Computed values

| compound | space group | case | functional | heat of solution of In on Ir's site [eV] | heat of solution of In on Ir's site at saturation [eV] | change of volume by one atom of In on Ir's site [Å³] |
|---|---|---|---|---|---|---|
| Ir₃B₂ | Fdd2, orthorhombic | dilute-limit In incorporation | PBEsol | 0.37 | 0.69 | 4.6 |